Computed values

Crystal & Symmetry & System & Functional & Remark & Magnetic moment [μB/atom] & measured \\
\hline
hafnium iron germanide (HfFe$_{6}$Ge$_{6}$) & No. 191 & -1.6% biaxial strain in the (10-10) plane & DFT (PBEsol) & - & 0.6 & - \\
intermetallic NbCo$_{3}$ & No. 225 & on the lattice of NbCu3 & r2SCAN meta-GGA & - & 1.2 & unstrained NbCo3 (C15, Fd-3m): saturation moment per atom 0.128 μB \\
copper aluminum fluoride (CuAlF$_{6}$) & No. 147 & - & r2SCAN meta-GGA & doubtful & 0.1 & - \\
lanthanum cobalt platinum silicide (LaCoPtSi$_{2}$) & No. 129 & on the lattice of LaIrPtSi2 & HSE03 & - & 0.2 & - \\